DFT results

AgZnCsSe2 (space group Cmme) by r2SCAN meta-GGA => highest zone-centre vibration of the computed cell 238.0 cm⁻¹
WMoS6 (space group P4cc) by HSE06+D3 => highest zone-centre vibration of the computed cell 592.9 cm⁻¹